{"compound": "In7As2Sb5", "space_group": "R3m", "method": "DFT-PBEsol", "c44 [GPa]": 19.00, "ν_H": 0.300, "empirically estimated Vickers hardness [GPa]": 3.163, "polycrystalline longitudinal elastic wave velocity v_l [km s⁻¹]": 3.601, "transverse elastic wave velocity in the polycrystal [km s⁻¹]": 1.925, "Debye temperature from elastic constants [K]": 200.0}